Simulation summary

Ba3SrSSe3 [Pmmm] by r²SCAN → directionally averaged hole effective mass (harmonic mean) 0.551 m₀, highest phonon frequency at q = 0 for the cell used in the calculation 192.4 cm-1, ΔH_mix relative to Ba4SSe3 (Pmmm) and Sr4SSe3 (Pmmm) 10.82 meV atom⁻¹
K2NaPO4 [I-4] by r²SCAN (remark: doubtful) → directionally averaged hole effective mass (harmonic mean) 8.100 m₀
Sn4TeSeS6 [R3m] by LDA (remark: doubtful: the gap is so narrow that the bands may be inverted) → directionally averaged hole effective mass (harmonic mean) 0.988 m₀
RbSc2Br7 [Cmmm] by r²SCAN (remark: doubtful) → directionally averaged hole effective mass (harmonic mean) 1.558 m₀